| Crystal | Symmetry | Theory | Result |
|---|---|---|---|
| GaSb with 40% AlSb, doped with 10^19.87 cm⁻³ Be, grown at 700 °C with anion share 0.92 and 10^−3 bar of hydrogen, annealed at 350 °C | - | r²SCAN | log₁₀(p/cm⁻³) 19.87; acceptor ionization energy 0.0177 eV; solid solubility as log10(atoms/cm³) 20.50; chemical potential excess over saturation -0.345 eV |
| Li2MgGeSe4 | Pmn2_1 | r²SCAN+rVV10 | ΔEf -1.04 eV/atom |